Simulation summary

HSE06 predicts that Co3Zn in P-6m2 has an enthalpy of formation of -0.05 eV per atom.
LDA gives ScIn2N3 in Immm (remark: doubtful: it includes the strain energy of another functional's geometry) an enthalpy of formation of -0.74 eV per atom.
HSE06 gives K2H4CdCr2O10 in P-1 an enthalpy of formation of -1.48 eV per atom.
OFR2 predicts that KMgSbBr6 in P312 has an enthalpy of formation of -1.38 eV per atom.